Calculated properties

When Y2LuScO6 (space group R3) (R3 order with 100% unlike pairs) is calculated with HSEsol, the computed E_gap is 6.1 eV.